| crystal | system | method | result |
|---|---|---|---|
| antipolar orthorhombic (Pbca) ZrO2 with Y on 12.5% of the cation sites and compensating vacancies on 3.12% of the O sites | clamped to the polar phase's (111) plane at 0% biaxial strain, in its own lowest orientation, one quasi-random Zr28Y4O62 cell | r2SCAN+rVV10 | Q_Bader(Y), mean 2.25 e; Q_Bader(Zr), mean 2.68 e; Q_Bader(O), mean -1.36 e |
| ZrO₂ in the antipolar Pbca structure, dual-substituted on the cation sublattice with 12.5% Y and 6.25% W | stress-free, Zr₂₆Y₄W₂O₆₄ SQS supercell, one configuration | r2SCAN+rVV10 | Q_Bader(Y), mean 2.25 e; Q_Bader(Zr), mean 2.69 e; Q_Bader(W), mean 3.13 e; Q_Bader(O), mean -1.33 e |